formula & space group & system & theory & remark & result \\
\hline
Al₆PAs₃Sb₂ & P3m1 & Va_Sb× center (site 1 of 2), 48 atoms per supercell & DFT (PBEsol) & doubtful: the moment doesn't fit the electron count, so bands are partly filled on this k-mesh & net spin moment of the cell 0.778 μB; largest spin moment on one atom 0.086 μB \\
Ni₂PtMn & I4̄m2 & Cu_Mn center, substituted fraction x = 1/8 & r2SCAN meta-GGA & doubtful & net spin moment of the cell 7.724 μB \\
Ni₅Pt₆Co & P4/mmm & Va_Co× center, 48 atoms per supercell & DFT (PBEsol) & doubtful & net spin moment of the cell 28.59 μB \\
In2GaAl4P7 & Imm2 & neutral In vacancy, 28-atom cell & TM & doubtful: the moment doesn't fit the electron count, so bands are partly filled on this k-mesh & net spin moment of the cell 1.122 μB; largest spin moment on one atom 0.294 μB \\
Be8PO7 & Cc & middle pair & HLE17 & - & net spin moment of the cell 2 μB; largest spin moment on one atom 0.394 μB \\
Al₃Ga₄N₇ & Cm & Va_Ga× center (site 4 of 4), 28 atoms per supercell & DFT-LDA & - & net spin moment of the cell 3 μB; largest spin moment on one atom 0.694 μB \\
grattarolaite (Fe₃PO₇) & R3m & P_Fe× center, 33 atoms per supercell & r2SCAN meta-GGA & not the ground state & net spin moment of the cell 38 μB; largest spin moment on one atom 4.128 μB \\
Bi2Ge3O9 & P63/m & Ti substituting for Bi, 1 in 4 & MVS & - & net spin moment of the cell 0.999 μB; largest spin moment on one atom 0.765 μB \\
In₄NAs₃ & P4̄m2 & Nᵢ× center, 32 atoms per supercell & r2SCAN meta-GGA & - & net spin moment of the cell 0.926 μB; largest spin moment on one atom 0.209 μB \\
Be2SeTe & P-4m2 & neutral Be interstitial, 32-atom cell & DD-RSH-CAM & doubtful & net spin moment of the cell 0.250 μB; largest spin moment on one atom 0.038 μB \\
tetragonal PbO & - & Ag_Pb center, dopant: Ag, 6.25% & rev-vdW-DF2 & - & net spin moment of the cell 0.999 μB; largest spin moment on one atom 0.364 μB \\
Sb₂S₃ & P1̄ & Si_Sb center (site 3 of 4), substituted fraction x = 1/16 & DFT-LDA & - & net spin moment of the cell 1 μB; largest spin moment on one atom 0.578 μB \\